DFT results

r²SCAN on r²SCAN+rVV10 geometries predicts that a surface N atom (bonded to 3 Al, and to Al of the adsorbate; 1.7 Å below the adsorbate-free surface's top heavy atom) beside the adsorbed product of the step N-H* + AlMe3 → N-AlMe2* + CH4 on AlN(10-10) slab with each top Al terminated by a single NH2 and each top N by a single H (coverage = 1.08/nm2) (remark: the product may have lower forms) has a Q_Bader of N (ground state) of -2.41 e and a Bader charge of N with the core hole (hole charge included) of -1.78 e.
r²SCAN predicts that tin on the silicon site in β-silicon nitride (charge 0, atom: N with 2 Si at 1.70 Å and 1 Sn at 1.97 Å, 2.0 Å from the defect) has a QTAIM atomic charge of N in the ground state of -2.08 e and a defect-induced change in the Bader charge on nitrogen of 0.23 e.
r²SCAN on r²SCAN+rVV10 geometries predicts that an N atom (in a molecule with no bond to the surface; bonded to 2 C and Sn; one of 4 alike) of intact adsorbed Sn(NMe2)4 on amorphous SiO2 with 4.1 Si-CH3 per nm² (coverage 0.69 per nm²) (remark: one small patch, and a learned potential made the glass) has a Q_Bader of N (ground state) of -1.28 e, a Bader charge of N with the core hole (hole charge included) of -1.19 e, an increase in the adsorbate's Bader electron population with the core hole (an overestimate of the charge transfer) of 0.05 and a range of initial-state N 1s core-level shifts among like atoms (max − min) of 0.13 eV.
r²SCAN predicts that the complex formed by arsenic on the nitrogen site and a nitrogen vacancy in wurtzite gallium(III) nitride [P6_3mc, No. 186] (charge +3, atom: N with 4 Ga at 1.88 to 2.05 Å, 3.2 Å from the defect) has a QTAIM atomic charge of N in the ground state of -1.60 e and a defect-induced change in the Bader charge on nitrogen of 0.01 e.